DFT results

hybrid DFT (HSE06) run on near-interface Ga vacancy, SiO₂ on the polar faces of Al₀.₂₅Ga₀.₇₅N, 3.2 Å into the Al₀.₂₅Ga₀.₇₅N from interface 1, the metal face, (0001), of Al₀.₂₅Ga₀.₇₅N against SiO₂, site bonded to 4 N (remark: one site in one model; this method missed its lab check) finished: transition level above valence band of amorphous SiO2 (-1/-2) = 2.96 eV, transition level below conduction band of amorphous SiO2 (-1/-2) = 4.51 eV
hybrid DFT (HSE06) run on O vacancy near the interface of nitrided SiO2 on 4H-SiC(11-20), distance to interface 1 = 2.0 Å, in a-SiO₂, Si coordination number 2 (remark: one site in one model; one charge is only metastable; this method missed its lab check) finished: transition level above valence band of amorphous SiO2 (+1/0) = 1.70 eV, transition level below conduction band of amorphous SiO2 (+1/0) = 5.77 eV
hybrid DFT (HSE06) run on O vacancy in the near-interface region of SiO₂ on strained Si₀.₇₅Ge₀.₂₅(110) (matched to Si), distance to interface 1 = 4.3 Å, in a-SiO₂, Si coordination number 2 (remark: one site in one model; one charge is only metastable; this method missed its lab check) finished: transition level above valence band of amorphous SiO2 (+2/0) = 2.22 eV, transition level below conduction band of amorphous SiO2 (+2/0) = 5.26 eV, transition level above valence band of Si0.75Ge0.25 (+1/0) = -2.66 eV, transition level below conduction band of Si0.75Ge0.25 (+1/0) = 3.56 eV, transition level above valence band of amorphous SiO2 (+1/0) = 1.16 eV, transition level below conduction band of amorphous SiO2 (+1/0) = 6.32 eV
hybrid DFT (HSE06) run on N vacancy near the interface of SiO2 on Si3N4 (model 2), distance to interface 2 = 6.3 Å, in a-Si₃N₄, Si coordination number 3 (remark: one site in one model; a metastable level; the glass itself may hold the carrier; the defect moves or rebonds away from this site; not converged with the cell's size; this method missed its lab check) finished: transition level above valence band of amorphous SiO2 (-2/-3) = 6.57 eV, transition level below conduction band of amorphous SiO2 (-2/-3) = 0.90 eV
hybrid DFT (HSE06) run on O vacancy close to the GaN(11̄00)/SiO₂ interface, distance to interface 1 = 3.9 Å, in a-SiO₂, Si coordination number 2 (remark: one site in one model; a metastable level; this method missed its lab check) finished: transition level above valence band of amorphous SiO2 (+1/0) = 1.38 eV, transition level below conduction band of amorphous SiO2 (+1/0) = 6.09 eV